tetragonal CsRb₂ReO₄ [#82] | r2SCAN meta-GGA (remark: without LO-TO splitting) | ω_max(Γ) 856 cm⁻¹